crystal  case  functional  remark  deviation of the cation interplanar spacing d_7,8 from its bulk value (planes indexed from the surface with positive polarization charge) [%]
Pca2_1 Hf$_{0.5}$Zr$_{0.5}$O$_{2}$ (011) slab in vacuum (8 cation layers)  P ∥ c, alternating Hf/Zr planes, 3 H$_{2}$O(ads) per face and 1 H⁺ moved (P+ face → P− face) per 37 Å²  r2SCAN+rVV10  not checked against measurements  -4.0
Pca2_1 HfO$_{2}$ (101) slab in vacuum (8 cation layers)  polar c axis, F⁻ adsorption on the positive face and F-for-O substitution on the negative face, 2 of each per 36 Å² surface cell  r2SCAN+rVV10  not checked against measurements; it may have no barrier to the lower form; only metastable  -12.7